| Formula | Symmetry | Case | Theory | Remark | Result |
|---|---|---|---|---|---|
| O vacancy near the interface of orthorhombic Hf₀.₅Zr₀.₅O₂(100) on amorphous SiO₂ | - | 1.8 Å into the amorphous SiO2 from interface 1, total charge 0, reaction: Si-Si + HF → Si-F + H-Si | HSE06 + transition-state theory with a kT/h prefactor | one path at one site in one model; an end point may not be fully relaxed; may include a change elsewhere in the stack; not checked against measurements | base-10 logarithm of the zero-point-corrected forward rate in s⁻¹ at 125 °C -7.4; base-10 logarithm of the zero-point-corrected forward rate in s⁻¹ at 400 °C 1.1 |
| 4H-SiC | No. 186 | (Mg_Si + Si_C) complex, 4H polytype, charge -1, C3v symmetry, local vibrational mode: the 3rd highest of 4, 2-fold degenerate, in a phonon gap | r2SCAN | its lab check passed, but had no case like this | harmonic frequency 682 cm⁻¹; harmonic mode frequency ω (defect Mg as ²⁶Mg instead of ²⁴Mg) 679 cm⁻¹ |